First-principles data

With PBE, we obtain for the ordered Hf₀.₅Ti₀.₅O₂(001) surface [P2₁, No. 4] (15.2-Å-thick slab) a VBM depth below vacuum of 3.93 eV.
Calculations on the CsCl-type RuAl(110) surface (8.4-Å-thick slab) with LDA yield an average nearest-neighbor distance of 2.544 angstrom, a distance between the top and bottom atomic planes of the slab of 6.272 angstrom and a shortest interatomic distance of 2.538 angstrom.
With LDA, we obtain for a two-dimensional structure of rhombohedral graphite (C) [R3̄m, No. 166] (3 ML) (remark: doubtful: the reference from which the result counts may be unsound) a cleaving energy of 0.13 J/m^2.
Calculations on wurtzite AlP [P6₃mc, No. 186] with GFN1-xTB (tight binding) yield an average volume per atom of 21.5 Å³/atom.
With PBE, we obtain for PbCd₂Zn₃Se₆ [Cm, No. 8] a calculated maximum bandgap in the neighbourhood of the Fermi energy of 1.235 eV and a calculated energy gap between occupied and unoccupied states of 1.235 eV.
Calculations on the c-Si(110) surface (9.6 Å layer with hydrogen surface passivation) with PBEsol yield a nucleus-to-nucleus film thickness excluding hydrogen atoms of 7.644 angstrom and a minimum pair distance r_min (H atoms omitted) of 2.341 angstrom.
With PBE+D3(BJ), we obtain for a two-dimensional structure of Bi₂Te₃ [R3̄m, No. 166] (1 layer thick) an average nearest-neighbor distance of 3.094 angstrom, a height difference Δz between the highest and lowest atoms of 7.582 angstrom and an a-axis length of 4.349 angstrom.
With PBEsol, we obtain for a (001)-oriented surface of argutite (GeO₂) (4.3-Å-thick slab) a γ_surf of 2.48 J/m^2.
With LDA, we obtain for a (112̄0) slab of MgAl₂ (approximately 7 Å thick, {110} in cubic notation, with indium replacing the outermost aluminum) (remark: doubtful) a DOS within ~0.2 eV of EF of 0.521 states/eV per atom.
Calculations on BaCaCu₄O₄ [I4̄m2, No. 119] with TPSS yield a calculated E_gap of 1.63 eV.
With PBE, we obtain for the brookite TiO₂(010) surface (4.6-Å-thick slab) a calculated E_gap of 3.31 eV. As measured, bulk TiO2 (brookite, Pbca) has a band gap of 3.0 eV.
Calculations on In3GaAs4 [Pm] with PBEsol yield a formation enthalpy of -0.21 eV/atom.
With PBE+D3(BJ), we obtain for a Ti_Hf center in HfTe₂ [P3̄m1, No. 164] (substituted fraction x = 1/9) a DOS within ~0.4 eV of EF of 0.318 states/eV per atom.
With PBEsol, we obtain for an In_Sn center (site 1 of 2) in ordered Sn₀.₇₅Ge₀.₂₅O₂ [Immm, No. 71] (substituted fraction x = 1/6) a substitutional energy of 2.33 eV.
Calculations on TiNbCN [I4̄m2, No. 119] with rVV10 (remark: doubtful: it includes the strain energy of another functional's geometry) yield a formation enthalpy of -1.06 eV/atom.
Calculations on the (100) surface of LaAu2Si2 [I4/mmm] (8.8 Å film) with r²SCAN yield a work function of 4.03 eV.
Calculations on P substituting for Te (3-fold site) in a sheet of Sb2SeTe2 (1 in 14) with PBEsol yield a substitutional energy of 1.00 eV.
Calculations on the zincblende Si₀.₅Ge₀.₅(110) surface (7.8 Å layer with hydrogen surface passivation) with LDA yield a VBM depth below vacuum of 4.67 eV.
With LDA, we obtain for a neutral Cᵢ center in Si₅C [Imm2, No. 44] (30-atom host supercell, Si-rich regime) (remark: doubtful: it includes the strain energy of another functional's geometry) a defect formation enthalpy ΔHf of 1.18 eV.
Calculations on a Hg_In center (site 4 of 5) in In₅AlN₆ [Cm, No. 8] (substituted fraction x = 1/15) with PBEsol (remark: doubtful) yield a net μ_spin per cell of 0.332 μ_B and a maximum atom-resolved spin moment of 0.043 μ_B.
Calculations on Nb₂C [P3̄m1, No. 164] with PET-MAD-S 1.6 (machine-learned potential) yield a formation enthalpy of -0.61 eV/atom. When Nb2C (phase not stated) is measured, the formation enthalpy is -194.97 kJ/mol (298 K).
With r²SCAN, we obtain for a neutral In vacancy (site 3 of 4) in In4PAs3 [R3m] (32-atom cell) an average nearest-neighbor outward relaxation at the defect site of -0.133 angstrom and a displacement d_max of the most displaced host atom of 0.370 angstrom.
With PBE, we obtain for a (101̄0) slab of SnCu (approximately 7 Å thick, with Au on the outermost Sn sites) a calculated E_gap of 0.00 eV.
With PBE0@PBE, we obtain for the ordered In₀.₂₅Ga₀.₇₅P(010) surface [Cm, No. 8] (3.9-Å-thick slab) an electron affinity of 3.09 eV.